Calculated properties

## CaF2-type NiSi2 (111)
r²SCAN results
remark: on (111), next to Si
r2SCAN dissociative adsorption energy of H2S (adjacent fragments): -1.13 eV